Calculated properties

* amorphous InGaZnO4, In atom (neighbours O at 2.11, 2.15, 2.21 and 2.37 Å; H at 1.73 Å; nearest metal Zn at 3.06 Å; 1.73 Å from the defect) at interstitial H (charge -1; as H on metal; nearest metals In at 1.7 Å, Ga at 2.4 Å, In at 2.6 Å, In at 3.1 Å and In at 3.2 Å): HSE06 on r2SCAN geometries (remark: such values missed their lab check, which had only other elements; a learned potential made the glass; usually not the lowest form at this charge) ¹¹⁵In quadrupolar coupling constant C_Q -356 MHz, asymmetry parameter η of the electric field gradient tensor 0.59
* hydroxylated α-cristobalite SiO2(101) with 4.9 single silanols per nm², reaction O-Zr(NMe2)3* + NH3 → O-Zr(NH2)(NMe2)2* + HNMe2 (co-reactant's ligand exchange; following O-H* + Zr(NMe2)4 → O-Zr(NMe2)3* + HNMe2; the grafted Zr is bonded to one O and one OH of the surface), surface supercell of 1.63 nm²: RPBE//r2SCAN+rVV10 (remark: not checked against measurements) binding energy before reaction (negative if bound) -0.02 eV, ΔE_rxn from the separated reactants to the separated products, at the most favourable site found -0.36 eV